DFT results

* V<sub>4</sub>Ni<sub>4</sub>GeSi<sub>3</sub> [Pm, #6]: MACE-MPA-0 (machine-learned potential) lowest ω<sub>opt</sub>(Γ) (< 0 if imaginary) 110.7 1/cm
* zinc-blende CdTe [F-43m], +2.4% biaxial strain in the (001) plane, other dimensions held: PBE+D3(BJ) lowest ω<sub>opt</sub>(Γ) (< 0 if imaginary) 133.7 1/cm
* MnFe4Pt2Ni3 [P4mm]: PET-OMat-S (machine-learned potential) lowest ω<sub>opt</sub>(Γ) (< 0 if imaginary) 54.91 1/cm
* CdZnTe<sub>2</sub> [R3m, #160], -3.6% biaxial strain in the (0001) plane, other dimensions held: PBE lowest ω<sub>opt</sub>(Γ) (< 0 if imaginary) 28.31 1/cm
* Be<sub>3</sub>Cd<sub>2</sub>Zn<sub>2</sub>S<sub>7</sub> [R3m, #160]: MACE-MPA-0+D3(BJ) (machine-learned potential) lowest ω<sub>opt</sub>(Γ) (< 0 if imaginary) 29.32 1/cm
* SnSi5 [P3m1]: GFN1-xTB (tight binding) lowest ω<sub>opt</sub>(Γ) (< 0 if imaginary) 51.62 1/cm
* GaBP<sub>2</sub> [P3m1, #156], +1% biaxial strain in the (0001) plane: LDA lowest ω<sub>opt</sub>(Γ) (< 0 if imaginary) 118.9 1/cm
* SnO, sheet: SevenNet-l3i5 (machine-learned potential) lowest ω<sub>opt</sub>(Γ) (< 0 if imaginary) 91.84 1/cm
* LiCuBi<sub>2</sub>S<sub>6</sub> [R3, #146]: MACE-MPA-0 (machine-learned potential) lowest ω<sub>opt</sub>(Γ) (< 0 if imaginary) 56.41 1/cm
* 1T-HfS<sub>2</sub> [P-3m1, #164]: r²SCAN+rVV10 lowest ω<sub>opt</sub>(Γ) (< 0 if imaginary) 158.2 1/cm
* BaHgAsF [P4/nmm, #129]: PBEsol lowest ω<sub>opt</sub>(Γ) (< 0 if imaginary) 43.68 1/cm
* Zn<sub>2</sub>SSe [R3m, #160], -1.2% uniaxial strain along [0001]: PBEsol lowest ω<sub>opt</sub>(Γ) (< 0 if imaginary) 60.84 1/cm, average high-frequency dielectric constant 6.709, isotropically averaged refractive index n(λ → ∞) 2.590
* NbTiC [P3m1]: SevenNet-l3i5 (machine-learned potential) lowest ω<sub>opt</sub>(Γ) (< 0 if imaginary) 196.7 1/cm
* stannite Cu<sub>2</sub>CdSnS<sub>4</sub> [I-42m, #121]: r2SCAN lowest ω<sub>opt</sub>(Γ) (< 0 if imaginary) 59.30 1/cm
* ZrTaC<sub>2</sub> [P4/mmm, #123]: r2SCAN lowest ω<sub>opt</sub>(Γ) (< 0 if imaginary) 189.4 1/cm
* NiPdSi<sub>2</sub> [P2<sub>1</sub>, #4]: PET-OMat-S (machine-learned potential) lowest ω<sub>opt</sub>(Γ) (< 0 if imaginary) 78.11 1/cm